DFT results

- NbCo4Ni (F-43m): r2SCAN magnetic moment 1.04 Bohr magnetons per atom
- Mg2SbN (R-3m): r2SCAN reflection dip wavelength λ_dip 670 nm, reflectivity at the dip 40 %
- MgSO4·5H2O (P-1): r2SCAN+rVV10 shear modulus 16.4 GPa, elastic modulus 41.1 GPa, Poisson's ratio 0.25, mass per unit volume 2.01 g/cc, bulk modulus 23.0 GPa, universal anisotropic index 1.5; vs measured: density 1.896 g/cm³ (pentahydrite)
- BaEuH2I2 (P4mm): r2SCAN+rVV10 number of 5p electrons per barium atom in filled states 6.0, barycentre of the filled part of the Ba 5p band referenced to the valence band edge Ev -14.04 eV, number of 5d electrons per europium atom in filled states 1.4, number of 4f electrons per europium atom in filled states 7.0, barycentre of the filled part of the Eu 4f band referenced to the valence band edge Ev -0.06 eV, number of 1s electrons per hydrogen atom in filled states 1.4
- Sc5Mg2Rh2In (P4/mbm): r2SCAN computed electronic band gap 0.00 eV
- Ca2LaNi4Ga2 (C2/m): r2SCAN average Bader charge of Ca 1.30 e, average Bader charge of La 1.37 e, average Bader charge of Ni -0.80 e, average Bader charge of Ga -0.39 e
- V2FeGa (Ama2): r2SCAN formation energy per atom -0.18 eV atom⁻¹
- Cr4Al3 (I4/mmm): r2SCAN mean atomic volume 13.5 Å3/atom
- RuIrGaAl (Pmmm): r2SCAN electronic DOS at the Fermi energy 0.29 per eV per atom
- Ta2FeNi9 (P4/mmm): r2SCAN bare intraband plasma frequency ħω_p 2.51 eV, lowest principal unscreened plasma frequency 2.01 eV, lowest bulk plasmon energy 16.38 eV, solar absorptivity of the opaque material 38 %, VLT (10 nm film) 11 %, hyperbolic bandwidth 0.00 eV
- NaCaFe2Cl8 (P-1): r2SCAN+U+rVV10 conduction-band effective mass 15.00 m₀
- BaY2Si2O7F2 (P-1): r2SCAN first-order pressure coefficient of the electronic gap 48.9 meV/GPa, computed slope of Eg versus the natural logarithm of volume -4.26 eV, computed slope of the minimum direct gap vs. ln(V/V0) -4.28 eV, bulk modulus 87.2 GPa